compound  symmetry  system  theory  remark  result
hydroxylated m-ZrO2(-111) surface (4.5 bridging OH/nm²)  -  bis(ethylcyclopentadienyl)ruthenium adsorbed on a full inhibitor layer of trimethoxy(propyl)silane (bound by Si(nPr)(OMe)3 + H* → SiC5H13O2* + CH4O; 2.3 per nm²), less one molecule per cell,, 1.33 nm² cell, gas at 10 Pa  transition-state theory on ωB97M-V//r²SCAN+rVV10  not checked against measurements; with estimated vibrations  lg θeq for molecular adsorption at 250 °C, with no reactions considered -1.8
quartz (silica)  P3_221  Al_Si–N_O center, charge 0, spin 1, about C1 symmetry, nucleus: Al with 3 O at 1.69 to 1.70 Å and 1 N at 1.93 Å, part of the defect, 1.93 Å from the atom with the most spin  r²SCAN on HSE06 geometries  -  aluminum-27 nuclear quadrupole coupling eQV_zz/h 15.4 MHz; Voronoi spin population of the atom -0.008 electrons
N-doped amorphous Ga-Zn-O (one N_O, Ga:Zn = 1:5)  -  at an O site originally bonded to Ga at 1.82 Å, Zn at 1.94 Å, Zn at 2.07 Å, Zn at 2.11 Å  HSE06 (relaxed in HSE06)  a learned potential made the glass; not checked against measurements, and a related check on crystals missed; the RPA puts such levels lower in energy; one site in one model; includes a lasting rearrangement of the glass  (-/+) defect level below the bottom of the conduction band 0.91 eV
amorphous In-Ga-Zn oxide (In:Ga:Zn = 1:2:1)  -  O atom (neighbours Ga at 1.87 Å (which has 4 O), In at 2.11 Å (5 O), In at 2.22 Å (6 O), In at 2.58 Å (4 O); 2.07 Å from the defect) at an O vacancy (charge 0; the missing O was bonded to 3 In and 1 Ga; nearest metals In at 1.3 Å, Ga at 2.0 Å, In at 2.4 Å, In at 2.5 Å and Zn at 3.1 Å)  LAK on r²SCAN geometries  such values missed their lab check; a learned potential made the glass  ¹⁷O NMR quadrupolar coupling parameter C_Q 4.30 MHz; asymmetry parameter of the nuclear quadrupole interaction 0.37
Co(0001) under 1.5% of biaxial compression  -  -  RPBE  -  d-band center of surface-layer Co relative to the Fermi level -1.39 eV
B interstitial in a TiN(001)/monoclinic ZrO2(010)/TiN(001) stack containing 5.5 additional O per nm²  -  1.2 Å from the electrode's outer plane at interface 1, 9.2×10¹³ per cm²  LAK  one site in one model; includes a wider rearrangement of the stack; only its sign was checked against measurements  shift in electron barrier height (positive if the EWF increases) -0.14 eV
amorphous In-Ga-Zn oxide (In:Ga:Zn = 2:3:1)  -  In atom (bonded to 6 O; 3.37 Å from the defect) at interstitial H (charge -1; as a hydroxyl; nearest metals Ga at 2.5 Å, Ga at 2.7 Å, In at 2.8 Å, In at 3.0 Å and Ga at 3.2 Å)  DFT (r2SCAN)  such values missed their lab check, which had only other elements; a learned potential made the glass; it may ionize in a larger cell; metals trap two of the electrons, and in HSE06 such forms are almost never as stable as charge +1  ¹¹⁵In nuclear quadrupole coupling constant (C_Q) -229 MHz; asymmetry parameter of the nuclear quadrupole interaction 0.21
the reaction CO2* → CO* + O* on Mo(110) precovered with 7.1 CO per nm²  -  1.12 nm² cell  RPBE//rev-vdW-DF2  no saddle, as the path falls straight to the products  barrier along the proposed path, relative to the adsorbed reactant 0.01 eV; ΔE from the separately adsorbed products to the top of the proposed path 1.47 eV
InGaZnO4 (amorphous, low density, 4.75 g/cm³)  -  O atom (bonded to 1 In and 2 Ga; 2.95 Å from the defect) at interstitial H (charge -1; as H on metal; nearest metals Ga at 1.6 Å, Zn at 2.1 Å, Ga at 3.2 Å, Zn at 3.4 Å and In at 3.7 Å)  DFT (r2SCAN)  such values missed their lab check; a learned potential made the glass; usually not the lowest form at this charge  ¹⁷O NMR quadrupolar coupling parameter C_Q 4.86 MHz; asymmetry parameter of the nuclear quadrupole interaction 0.43
anatase TiO2 co-doped with 1 Y on Ti and 1 F on O sites per 16 formula units  -  lowest arrangement found, stress-free, space group Pm  HSE06 on r²SCAN+rVV10 geometries  not checked against measurements  theoretical band gap 3.71 eV
beta-silicon nitride  -  C_N–C_Si center, charge +2, spin 1/2, on the N site with 3 Si at a mean 1.73 Å, about Cs symmetry, nucleus: N with 1 C at 1.36 Å and 2 Si at 1.80 to 1.86 Å, 2.4 Å from the atom with the most spin, mean of 2 alike  r²SCAN on HSE06 geometries  -  CQ(¹⁴N) 2.50 MHz; Voronoi spin population of the atom 0.024 electrons
amorphous In-Ga-Zn oxide (In:Ga:Zn = 3:1:2)  -  Ga atom (bonded to 5 O; to 4 O without the defect; 3.42 Å from the defect) at an O vacancy (charge 0; the missing O was bonded to 2 In, 1 Ga and 1 Zn; nearest metals In at 1.5 Å, In at 1.7 Å, Ga at 2.3 Å, Zn at 2.9 Å and Ga at 3.4 Å)  LAK on r²SCAN geometries  such values missed their lab check; a learned potential made the glass; includes a lasting rearrangement of the glass  quadrupole interaction constant C_Q of the ⁷¹Ga nucleus 17.9 MHz
reactant complex of the gas-phase reaction Ru(chd)(CO)2 + SiH3OH → RuH(OSiH3)(chd)(CO)2  -  singlet; second reactant: a molecular model of a lone silanol, in its smallest model; surface modeled: silica; chd: 1,3-cyclohexadiene  ωB97X-D3(BJ)  -  r(H–O) of the scissile bond 0.96 angstrom; bond order (Mayer) of the H–O bond broken on going from reactants to products 0.93; d(Ru–H) for the bond formed by the reaction 3.65 angstrom; bond order (Mayer) of the Ru–H bond formed on going from reactants to products 0.00; d(Ru–O) for the bond formed by the reaction 3.37 angstrom; bond order (Mayer) of the Ru–O bond formed on going from reactants to products 0.00
reaction RhO(Cp)* → RhO* + (Cp)* on Rh(211)  -  -  r²SCAN+rVV10//rev-vdW-DF2  the same calculation in rev-vdW-DF2 missed its lab check; a bond is so stretched that an adsorbate may be little more than its pieces; the saddle has no imaginary mode on a rigid slab; the slab's lower magnetic state isn't used  activation energy from the adsorbed reactant 0.32 eV
O absorbed interstitially just under the (111) surface of Cu  -  the most weakly bound atom of an adsorbed layer of 5.9 O atoms/nm² (3 per cell), with the others left on the surface, most stable site 2.15 to 4.3 Å deep  RPBE on rescaled rev-vdW-DF2 geometries  the same calculation in rev-vdW-DF2 missed its lab check on pure metals; metastable, as a structure with another adatom moved lies lower  ΔE vs. O(ads) 1.58 eV
4H-silicon carbide  P6_3mc  F_C center, 4H polytype, charge 0, spin 1/2, on the quasi-cubic site of C, about Cs symmetry  r²SCAN on HSE06 geometries  -  total net spin on carbon atoms 0.27 electrons; total net spin on fluorine atoms 0.02 electrons; total net spin on silicon atoms 0.71 electrons
single Ru adatom on Mo(1 ML, pseudomorphic)/W(110)  -  -  RPBE  the same calculation in r2SCAN+rVV10 missed its lab check on metal adatoms; the added element's arrangement is assumed  Ead, free-atom reference (negative for exothermic adsorption) -5.755 eV
the aqueous cleavage of the Si-O bond of SiF3-OSiF3 (a cluster model of SiO2) by HF2⁻  -  3 further explicit waters, etchant at 1 mol/L, associative path  r²SCAN-D4/SMD//B3LYP-D4  this method missed its lab check; no saddle was found, so a constrained structure stands in for it  ΔG‡(TS1) vs. separated reactants (Si–O formation + H transfer, 25 °C) 51.4 kJ/mol
bare Ru(0001)  -  reaction Hf(MeCp)2Me(OMe) → Hf(MeCp)2(OMe)* + Me* (Hf(MeCp)2Me(OMe) = methoxo(methyl)bis(methylcyclopentadienyl)hafnium) at a full inhibitor layer of trimethoxy(propyl)silane (bound by Si(nPr)(OMe)3 → SiC6H15O3* + ½ H2; 1.9 per nm²), 1.57 nm² cell  r²SCAN+rVV10  not checked against measurements; a product has no bond to the surface, and might desorb  reaction energy from the separated reactants to the adsorbed products 0.24 eV
self-trapped holes (a peroxide at charge +2) in amorphous In-Ga-Zn oxide (In:Ga:Zn = 2:1:3)  -  -  hybrid DFT (HSE06)  a learned potential made the glass; not checked against measurements, and a related check on crystals missed  SD of ε(+2/0) over sites at the valence band top 0.16 eV; s.d. across sites at the valence band maximum of the transition energy level ε(+2/0), with the VBM as the energy zero 0.14 eV
fcc gold  -  vacancy-assisted diffusion of substitutional Ti on Au sites, path: the lowest for long-range travel  RPBE  the same calculation in PBEsol missed its lab check  ΔP_min, lowest principal value of the transition-state elastic dipole tensor less the orientational average of the ground-state one (P > 0 for expansion) 1.4 eV; intermediate principal value of the saddle-point elastic dipole tensor relative to the orientation-averaged ground state (positive = expansive) 1.4 eV; ΔP_max, largest principal elastic dipole of the transition state after subtracting the orientation-averaged ground-state dipole (positive for dilatation of the crystal) 6.8 eV
OH-terminated amorphous Al2O3 (7.2 OH nm⁻²)  -  thiophene adsorbed, 1.11 nm² cell  r²SCAN+rVV10  includes a surface proton's move; one patch of a glass that a learned potential made; the slab has a lower form  minimum C(molecule)–H(surface) distance 2.24 angstrom; Bader net charge of the adsorbate 0.03 e
aqueous conversion of [Ca(C2H3O2)(H2O)6]⁺ (dodecahedral, singlet, ligand bound by 2 carboxyl O) to [Ca(C2H3O2)(H2O)5]⁺ (pentagonal bipyramidal, singlet, ligand bound by 2 carboxyl O)  -  balanced by liquid water; ligand, in any protonation state: acetate  r²SCAN-D4/SMD//B3LYP-D4 with no outer waters  not checked against measurements  standard Gibbs energy difference (products − reactants) at 25 °C -1.4 kJ/mol
extra Ge atom in fluorosilicate glass (SiOF) with 7% F  -  charge 0, mean over cells' lowest sites  PBEsol on r²SCAN geometries  not checked against measurements; the glass is a bond-switching model  formation energy in the Ge-rich limit (bulk Ge reference) 2.89 eV; solution energy relative to an isolated Ge atom -1.26 eV
the reaction Ta(CH3)4Cl* → Ta(CH3)3Cl* + CH3* on Al-terminated Al3Ta(110)  -  -  rev-vdW-DF2  the barrier may be too low, as DFT didn't follow the whole path  length of the breaking Ta-C bond in the transition state 3.08 angstrom; imaginary frequency of the transition state (magnitude, rigid slab) 74 1/cm; net Bader charge on the adsorbate in the activated complex -1.98 e; ZPVE correction to the forward barrier height -0.02 eV
wz-ZnO with a cation-site Ca concentration of 8.33%  -  stress-free, one quasi-random Zn44Ca4O48 cell, single domain  DFT (r2SCAN)  not checked against measurements  piezoelectric stress constant e33 1.43 C/m²; piezoelectric stress constant e31 -0.63 C/m²; piezoelectric stress constant e15 -0.47 C/m²; e31,f piezoelectric coefficient of a substrate-clamped film -1.48 C/m²
the reaction SiF3CH3* → CH3* + SiF3* on Si-terminated TaSi2(10-12)  -  -  optB88-vdW//rev-vdW-DF2  the same calculation in rev-vdW-DF2 missed its lab check  activation energy from the adsorbed reactant 1.76 eV; ETS − E(gas-phase reactant) 1.36 eV
tetragonal ZrO2 (P42/nmc) whose cation sites are 6.25% Al and 3.12% Ce and whose O sites are 1.56% vacant for charge compensation  -  stress-free, one quasi-random Zr29Al2CeO63 cell  DFT (LDA)  the same calculation in r2SCAN+rVV10 missed its lab check  tr(ε^S)/3 (static, relative) 33.1; lowest principal static dielectric constant at constant strain 28.1; median principal value of the static relative permittivity tensor, constant strain 34.5; highest principal static k value at fixed strain 36.6
α-aluminum fluoride  -  Ru_i center  hybrid DFT (HSE06)  a lower state may be missing; less sure for a partly filled d or f shell; the host's gap may be too narrow; this method missed its lab check  (2-/-) defect level above the top of the valence band 9.84 eV; (2-/-) defect level below the bottom of the conduction band 0.69 eV
gaseous SiH3(SH)  -  -  PBE0-D3(BJ)  -  electric dipole moment 1.00 D; highest occupied molecular orbital eigenvalue, ε_HOMO -7.53 eV; theoretical HOMO-LUMO energy gap 7.09 eV; zero-point vibrational correction 89.0 kJ/mol; molar entropy under standard conditions of pressure, 298 K 273 J/(mol K); harmonic IR peak position of the most intense band 921 1/cm
bare Pt(111)  -  reaction [C2H4O]H* + MoCl5 → [C2H4O]MoCl4* + HCl at a full inhibitor layer of ethanol (bound by EtOH → C2H5O* + ½ H2; 4.2 per nm²), 1.67 nm² cell, gas at 10 Pa  transition-state theory on rev-vdW-DF2//r²SCAN+rVV10  not checked against measurements; the reference layer relaxed to a lower form; with estimated vibrations  activation energy for reaction out of the adsorbed state from the Arrhenius equation at 400 °C 1.00 eV; common logarithm of the forward reaction rate coefficient (per second, from the adsorbed state) at 400 °C 5.7; log10 of the probability of reaction per gas-surface collision at 400 °C -7.2
gas-phase addition of BCl3 to WO2Cl2 to form WO(BCl2O)Cl3  -  -  ωB97X-D3(BJ)  -  Hirshfeld charge q_W in reactant 1 0.78 e; B–Cl bond length (reacting bond, second reactant) 1.74 angstrom; BO_Mayer(B–Cl) of the reacting bond in reactant 2 1.33; Hirshfeld partial charge on the B atom of the second reactant 0.16 e